We ran DFT-r2SCAN on BaAgGa3 (I4mm) (remark: without LO-TO splitting) and found that its highest-frequency Γ mode without LO–TO splitting is 169 cm^-1.
We ran DFT-PBEsol on ZnCd4SSeTe3 (Cm, No. 8) (remark: without LO-TO splitting) and found that its highest-frequency Γ mode without LO–TO splitting is 261 cm^-1.
When Sn4SSe2Te (P2/m, No. 10) (in the Pb4SSe2Te lattice) is calculated with DFT-r2SCAN (remark: without LO-TO splitting), the highest-frequency Γ mode without LO–TO splitting is 140 cm^-1.
We ran GFN1-xTB (tight binding) on B5N3PAs (Imm2, No. 44) (applied [001]–[100] shear of +0.75%) (remark: without LO-TO splitting) and found that its highest-frequency Γ mode without LO–TO splitting is 984 cm^-1.